Simulation summary

r²SCAN+U run on Mn2O6SbSc (space group P1) finished: bulk modulus B = 140 GPa